First-principles data

We ran PBEsol on P42/nmc-phase HfO₂ containing La on 12.5% of cation sites and compensating vacancies on 3.12% of O sites, with the dopants filling one adjacent cation plane after another normal to the polar phase's a axis (stress-free, Hf28La4O62 cell) (remark: the same calculation in r2SCAN+rVV10 missed its lab check; the tetragonal cell is distorted, and is tetragonal only on average) and found that its energy relative to the polar Pca21 phase is -33.4 meV per formula unit.
When Hf₀.₇₅Zr₀.₂₅O₂ in the tetragonal P42/nmc structure with Ga replacing 6.25% of the cations, charge-balanced by vacancies on 1.56% of the O sites (stress-free, one quasi-random Hf23Zr7Ga2O63 cell) is calculated with LDA (remark: the same calculation in r2SCAN+rVV10 missed its lab check; the tetragonal cell is distorted, and is tetragonal only on average), the energy relative to the polar Pca21 phase is 8.8 meV per formula unit.